First-principles data

- ErNiPb [Pnma]: DFT (PBE) volume per atom 20.9 Å³/atom
- GaAlNAs [P3m1], on the lattice of GaAlNP: WC calculated energy gap 0.00 eV